{"compound": "BaSi5PN9", "space_group": "Cm", "method": "DFT (r2SCAN)", "net magnetic moment μ [μ_B/atom]": 0.00}
{"compound": "rhombohedral I2 Rb3", "space_group": "R32", "method": "rev-vdW-DF2", "net magnetic moment μ [μ_B/atom]": 0.00}
{"compound": "trigonal Cl2 Fe4 O7 Rb4", "space_group": "P-3", "method": "DFT-PBE", "net magnetic moment μ [μ_B/atom]": 0.00}
{"compound": "CaCoO(AsO4)", "space_group": "P-1", "method": "DFT (r2SCAN)", "net magnetic moment μ [μ_B/atom]": 0.00}
{"compound": "orthorhombic Na2 Ni1 Se2", "space_group": "Cmc21", "method": "DFT (r2SCAN)", "net magnetic moment μ [μ_B/atom]": 0.00}
{"compound": "hexagonal Ni2 Sc1 Sn1", "space_group": "P63/mmc", "method": "DFT-PBE", "net magnetic moment μ [μ_B/atom]": 0.00}
{"compound": "orthorhombic C1 Mo1 W1", "space_group": "Pca21", "method": "DFT (r2SCAN)", "net magnetic moment μ [μ_B/atom]": 0.00}
{"compound": "tetragonal La4Co3O10", "method": "r²SCAN+U", "remark": "the magnetic order is undecided", "net magnetic moment μ [μ_B/atom]": 0.18}
{"compound": "CaMgZnN2", "space_group": "P3m1", "method": "hybrid DFT (HSE06)", "net magnetic moment μ [μ_B/atom]": 0.00}
{"compound": "tetragonal N5 Ta1 Ti4", "space_group": "I4/mmm", "method": "DFT (r2SCAN)", "net magnetic moment μ [μ_B/atom]": 0.00}
{"compound": "monoclinic silver antimony sulfide", "space_group": "C2", "method": "r²SCAN+rVV10", "net magnetic moment μ [μ_B/atom]": 0.00}
{"compound": "Ag3SI", "space_group": "R3", "method": "DFT (r2SCAN)", "net magnetic moment μ [μ_B/atom]": 0.00}